Simulation summary

compound & space group & system & theory & remark & result \\
\hline
Ba2CuO3 & Immm & (100) surface, 7.5 Å film & MS-PBEl & - & WF 1.95 eV \\
trigonal As₂Be₂LiNa & #164 & (112̄0) slab, 3.8-Å-thick slab & DFT (PBEsol) & - & electron affinity 2.49 eV \\
tetragonal silicon dioxide (SiO₂) & #122 & Pt_Si center, on 1 of 16 sublattice sites & r2SCAN meta-GGA & - & lattice parameter along the a axis 5.041 angstrom; unit-cell parameter c 7.023 angstrom; mean dopant–neighbour distance over the 4 closest atoms 1.921 angstrom; ΔV/V (per-atom volumes) -0.336 % \\
trigonal LaLi₂NaP₂ & #164 & (112̄0) slab, 10.7-Å-thick slab & BLYP+D3 & doubtful: it includes the strain energy of another functional's geometry & surface formation energy 1.24 J m-2 \\
trigonal HfN₆NbTi₄ & #156 & - & DFT-LDA & - & mean density of states in a window of roughly ±0.4 eV centred on EF 0.414 states/eV per atom \\
Mg2CdZnSe4 & I-42m & (100) surface, 8.9 Å film & DFT (PBEsol) & - & electron affinity 5.42 eV \\
Th3P4-type As₄Th₃ & - & - & r2SCAN meta-GGA & - & median of the energy distribution of optical transitions 2.886 eV \\
trigonal S₂Te₄Zr₃ & #156 & Nb_Zr center (site 2 of 3), on 1 of 12 sublattice sites & HSE06+D3(BJ) & doubtful & substitutional energy 1.73 eV \\
titanium dibromide (TiBr₂) & - & vanadium substituting for titanium in a sheet, 12.5% V doping & DFT (PBEsol) & - & thickness t measured between outermost atomic centres 3.763 angstrom; mean dopant–neighbour distance over the 8 closest atoms 2.624 angstrom; per-atom area change ΔA/A0 -0.160 % \\
cubic Co₃Hf₁₂Pt & #202 & - & MACE-MPA-0 (machine-learned potential) & - & mean atomic volume 19.3 A^3/atom \\
orthorhombic Co₄Ni & #71 & (001) slab, 12.2-Å-thick slab & HSE06 hybrid DFT & - & WF 4.13 eV \\
rhombohedral HfS₇SeSn₃ & #160 & neutral Snᵢ center, 24-atom supercell & HSE06 hybrid DFT & - & calculated ε(lowest unoccupied) − ε(highest occupied) 0.000 eV \\
trigonal C₅NNb₆ & #162 & (101̄0) slab, 13.8-Å-thick slab & DFT-LDA & - & WF 3.99 eV \\
tetragonal Ba₂GeSiSr₂ & #115 & - & TPSSh & doubtful: it includes the strain energy of another functional's geometry & enthalpy of mixing ΔH_mix from the F4̄3m end members BaSrSi and BaSrGe -0.076 meV/atom \\
BMg₂Pd₂Pt₄ & - & (101)-oriented slab, thickness ≈ 9 Å, indexed as {111} in the underlying cubic cell, Hg substituted for the outermost Mg & DFT (PBEsol) & - & WF 5.24 eV \\
AgZrPO5 & C2/c & As substituting for P, 1 in 4 & HSE06 hybrid DFT & - & lattice parameter along the a axis 7.274 angstrom; b lattice parameter 8.779 angstrom; unit-cell parameter c 7.682 angstrom; mean dopant–neighbour distance over the 4 closest atoms 1.681 angstrom; ΔV/V (per-atom volumes) 1.453 % \\
orthorhombic Pb₃S₃SeZn & #38 & - & HSE06 hybrid DFT & - & lattice parameter along the a axis 4.203 angstrom; b lattice parameter 8.334 angstrom; unit-cell parameter c 11.46 angstrom; density 7.135 g/cc; mean distance to the closest neighbouring atom 2.696 angstrom; average distance d_avg from Zn to the 6 nearest atoms 2.779 angstrom \\
tetragonal NbNiSi₂ & #129 & (100) slab, 7.1-Å-thick slab & HSE06 hybrid DFT & doubtful: it includes the strain energy of another functional's geometry & surface formation energy 2.56 J m-2 \\
Ti2IrGe2 & P4/mnc & neutral H interstitial, 40-atom cell, from the pure elements & MACE-MPA-0 (machine-learned potential) & - & E_f -0.04 eV \\
monoclinic Al₈CuRh₂ & #12 & (010) slab, 6.8-Å-thick slab & DFT (PBEsol) & - & mean density of states in a window of roughly ±0.2 eV centred on EF 0.508 states/eV per atom \\
Na8Mo2N4SO3 & P1 & - & PET-MAD-S 1.6 (machine-learned potential) & doubtful: the cell and its end members may not have kept one structure & enthalpy of mixing ΔH_mix from the P1̄ end members Na₄MoN₂O₂ and Na₄MoN₂S₂ 17.84 meV/atom \\
Hf3TiS2Se6 & P3m1 & neutral S interstitial, 48-atom cell & r2SCAN+D3(BJ) & - & largest displacement of a host atom 0.324 angstrom \\
orthorhombic Ge₂Hf₃Si₄TiV₂ & #25 & - & DFT (PBEsol) & - & calculated electronic band gap 0.00 eV \\
monoclinic Au₂Pd₈Te & #12 & - & r2SCAN+SOC & doubtful: it includes the strain energy of another functional's geometry & heat of formation -0.15 eV per atom \\